Q: What does r2SCAN+rVV10 give for the neutral C interstitial in rhombohedral Ta4Cr9 in R-3m (52-atom cell)?
A: The N(E) within ~0.4 eV of EF is 0.793 states/eV per atom.

Task: estimate the DFT (PBEsol) result for a neutral Zr vacancy in a sheet of ordered Zr0.5Ti0.5I2 (36-atom cell).
Answer: total magnetization of the cell 2 μ_B and maximum spin magnetic moment on a single atom 0.702 μ_B

Q: What does HSEsol give for the (10-11) rhombohedral Al4HfZr2C6 surface in R-3m (8.6 Å film) (remark: doubtful: it includes the strain energy of another functional's geometry)?
A: The surface energy σ is 3.0 J/m².

Q: What does DFT (r2SCAN) give for Ge substituting for Si (3-fold site) in Hf2Ni2Si3 in P21/m (1 in 12)?
A: The N(E) within ~0.4 eV of EF is 0.386 states/eV per atom.

Task: estimate the DFT (PBEsol) result for a neutral Au vacancy (site 2 of 2) in MnAu2 in Pnma (24-atom cell, Au-rich).
Answer: formation enthalpy 1.1 eV

Q: What does DFT (r2SCAN) give for a sheet of BiSbSeTe2?
A: The theoretical largest Eg near the Fermi energy is 0.956 eV and the theoretical HOMO-LUMO gap is 0.956 eV.

Task: estimate the hybrid DFT (HSE06) result for the (11-20) rhombohedral Ti2InS surface in R3m (5.0 Å film).
Answer: N(E) within ~0.2 eV of EF 0.257 states/eV per atom

Q: What does DFT (r2SCAN) give for substitutional Pd on the Cr site in rock-salt CrN in Fm-3m (1 in 16) (remark: not the ground state)?
A: The N(E) within ~0.4 eV of EF is 0.379 states/eV per atom, the spin polarisation near the Fermi level is 65.57 % and the maximum spin magnetic moment on a single atom is 2.918 μ_B.

Task: estimate the optB88-vdW result for triclinic Pt2Te2Se3S5 in P1 (remark: doubtful: the gap is so narrow that the bands may be inverted).
Answer: electron effective mass 0.39 mₑ

Q: What does hybrid DFT (HSE06) give for the (100) surface of WCr5 in C2/m (8.6 Å film) (remark: doubtful: it includes the strain energy of another functional's geometry)?
A: The surface energy σ is 3.8 J/m².

Q: What does r2SCAN+D3(BJ)-ATM give for the (1 0 0) tetragonal Y5SnS4 surface in I4/m (13.3 Å film) (remark: doubtful)?
A: The N(E) within ~0.2 eV of EF is 0.449 states/eV per atom.

Task: estimate the HSEsol result for a (010) thin film of Au4CuGa (about 11 Å thick ({001} on the underlying tetragonal axes)).
Answer: electron work function 5.0 eV

Task: estimate the SevenNet-l3i5 (machine-learned potential) result for rhombohedral CsRbScAgF6 in R3.
Answer: Debye temperature from elastic constants 219.1 K

Q: What does r2SCAN+D4 give for substitutional Cd on the Al site (site 3 of 4) in trigonal GaAl2N2As in P3m1 (1 in 16) (remark: doubtful)?
A: The energy of substitution is 1.9 eV.

Task: estimate the optB88-vdW result for the (010) surface of CaCu2GaGe in Imm2 (12.2 Å film) (remark: doubtful: it includes the strain energy of another functional's geometry).
Answer: surface energy σ 1.2 J/m²

Task: estimate the HISS result for a neutral Pt vacancy in LaPtCu4 in F-43m (24-atom cell).
Answer: N(E) within ~0.4 eV of EF 0.378 states/eV per atom